First-principles data

| compound | space group | system | method | remark | result |
|---|---|---|---|---|---|
| Ba2TiSnO6 | P4mm | -1% biaxial strain in the (001) plane | rigid-ion Morse (force field) | doubtful | E_strained − E_unstrained 2.271 meV atom⁻¹; average in-plane stress (tensile positive) -2.757 GPa |
| orthorhombic MoMn5Ir2 | Amm2, #38 | +1.6% biaxial (010) strain at constant perpendicular cell length | MACE-MPA-0 (machine-learned potential) | - | E_strained − E_unstrained 5.237 meV atom⁻¹; average in-plane stress (tensile positive) 3.822 GPa |
| trigonal Cd2SeTe | P3m1, #156 | +2.25% biaxial strain parallel to (0001) | PBE+D3 | - | E_strained − E_unstrained 6.384 meV atom⁻¹; average in-plane stress (tensile positive) 1.524 GPa |
| cubic Ca2AuAs | Fm-3m, #225 | +3% biaxial (110) strain at constant perpendicular cell length | PBE | - | E_strained − E_unstrained 14.89 meV atom⁻¹; average in-plane stress (tensile positive) 3.062 GPa |
| trigonal Al4TeSeS2 | P3m1, #156 | +1.5% biaxial strain parallel to (0001) | r²SCAN+D3(BJ) | - | E_strained − E_unstrained 4.100 meV atom⁻¹; average in-plane stress (tensile positive) 1.772 GPa |
| cubic Li2Zn3Te4 | P-43m, #215 | +1.6% biaxial (111) strain at constant perpendicular cell length | PBEsol | - | E_strained − E_unstrained 3.427 meV atom⁻¹; average in-plane stress (tensile positive) 1.321 GPa |
| trigonal Sn3Ge3Si2 | P3m1, #156 | +1% biaxial strain parallel to (11-20) | SevenNet-0 (machine-learned potential) | - | E_strained − E_unstrained 1.161 meV atom⁻¹; average in-plane stress (tensile positive) 0.693 GPa |
| hexagonal ScHf3 | P6_3/mmc, #194 | uniaxial [0001] strain of -1.6% | PET-OMAD-S (machine-learned potential) | - | E_strained − E_unstrained 2.388 meV atom⁻¹; σ_uniaxial (tensile > 0) -2.071 GPa |